4H-SiC, substitutional S impurity at the Si site, Si(k) site, total magnetization 1 μ_B (q = -1) and 0 μ_B (q = -2) by HISS (remark: this method missed its lab check) => transition level ε(−/2−) measured from the VBM 3.44 eV, transition level ε(−/2−) measured down from the CBM 0.25 eV
monoclinic HfO2 (space group P21/c), Ca on Hf's site by DD-RSH-CAM => transition level ε(2+/+) measured from the VBM 0.90 eV, transition level ε(2+/+) measured down from the CBM 5.88 eV, transition level ε(+/0) measured from the VBM 1.52 eV, transition level ε(+/0) measured down from the CBM 5.27 eV, transition level ε(0/2−) measured from the VBM 1.93 eV, transition level ε(0/2−) measured down from the CBM 4.85 eV
an adatom of Sc on free-standing monolayer h-BN by r2SCAN+rVV10 (remark: such values missed their lab check) => transition level ε(2+/+) measured from the VBM -1.34 eV, position of the +2/+1 defect transition level relative to E_vac -7.38 eV, transition level ε(+/0) measured from the VBM 2.02 eV, position of the +1/0 defect transition level relative to E_vac -4.02 eV
c-Si, Ge–vacancy pair, total magnetization (μB): 1 for q = +1, 0 for q = 0 by HISS (remark: the spin is unsure; this method missed its lab check) => transition level ε(+/0) measured from the VBM 0.54 eV, transition level ε(+/0) measured down from the CBM 0.87 eV
added aluminum atom in amorphous SiO2 of low density, average of the lowest-energy sites of the cells by DD-PBE0 on r2SCAN geometries (remark: not checked against measurements; the glass is a bond-switching model; charge or spin leaves the guest in some cells) => transition level ε(2+/+) measured from the VBM 4.45 eV
Cl on S's site beside a vacancy of S in the same plane in free-standing monolayer 2H-MoS2 by r2SCAN+rVV10 (remark: such values missed their lab check) => transition level ε(+/0) measured from the VBM 0.62 eV, transition level ε(+/0) measured down from the CBM 1.15 eV, position of the +1/0 defect transition level relative to E_vac -5.54 eV, transition level ε(0/−) measured from the VBM 1.70 eV, transition level ε(0/−) measured down from the CBM 0.06 eV, position of the 0/-1 defect transition level relative to E_vac -4.46 eV
beta-Si3N4 (space group P63/m, No. 176), Rh in an interstitial position, total magnetization (μB): 1 for q = 0, 0 for q = -1 by DD-r2SCAN => transition level ε(0/−) measured from the VBM 4.67 eV, transition level ε(0/−) measured down from the CBM 2.28 eV
wurtzite GaN, H in an interstitial position, lowest formation energy configuration for each q by hybrid DFT (HSE06) (remark: not checked against measurements) => transition level ε(+/−) measured from the VBM 2.83 eV, pressure coefficient of the energy separation from the VBM up to the (+1/-1) level -10 meV/GPa, pressure dependence of the (+1/-1) level depth below E_C, d(E_C − E_T)/dP 48 meV/GPa
monoclinic ZrO2 (space group P21/c), F on O's site next to interstitial H, in its lowest form at each charge by DD-r2SCAN (remark: the pair may not be bound; not checked against measurements) => transition level ε(2+/0) measured from the VBM 4.15 eV, pressure coefficient of the energy separation from the VBM up to the (+2/0) level 8 meV/GPa, pressure dependence of the (+2/0) level depth below E_C, d(E_C − E_T)/dP -6 meV/GPa
aluminum ad-atom on a single freestanding sheet of 2H-phase MoTe2 by r2SCAN+rVV10 (remark: such values missed their lab check) => transition level ε(+/0) measured from the VBM 0.81 eV, transition level ε(+/0) measured down from the CBM 0.37 eV, position of the +1/0 defect transition level relative to E_vac -4.27 eV, transition level ε(0/−) measured from the VBM 1.34 eV, transition level ε(0/−) measured down from the CBM -0.17 eV, position of the 0/-1 defect transition level relative to E_vac -3.73 eV
ordered Hf0.5Zr0.5O2 (space group P21, No. 4), substitutional C impurity at the Hf site, chemically ordered alloy by r2SCAN with HSE06 band edges (remark: an unsure finite-size correction; a charge may not be stable; the host's gap may be too narrow) => transition level ε(3−/4−) measured from the VBM 4.81 eV, transition level ε(3−/4−) measured down from the CBM 0.90 eV
alpha-quartz SiO2 (space group P3221), P on Si's site next to a vacancy of O, net spin 1 μB at charge +2 and 0 μB at charge +1, in a metastable form at charge +1 by hybrid DFT (HSE06) => transition level ε(2+/+) measured from the VBM 1.83 eV, transition level ε(2+/+) measured down from the CBM 5.99 eV